{"formula": "cubic Si", "sg": "Fd-3m", "case": "Ni dopant at an Si lattice site, 1/2⟨110⟩{001} Lomer edge dislocation,, Burgers vector 1/2⟨110⟩, line along ⟨110⟩, glide plane (001), core structure: 5/7 ring, one defect per 15.4 Å of line", "xc": "HSE06 on r²SCAN geometries", "remark": "the same calculation in r2SCAN missed its lab check; the crystal between the cell's cores is strongly sheared", "defect–dislocation interaction energy at E_F = E_g/2 above the VBM, attraction counted as positive, charge 0 at the core and -1 in bulk [eV]": 1.17, "segregation energy to the dislocation for charge state 0, sign chosen so that positive means attraction [eV]": 1.17, "segregation energy to the dislocation for charge state -1, sign chosen so that positive means attraction [eV]": 1.15}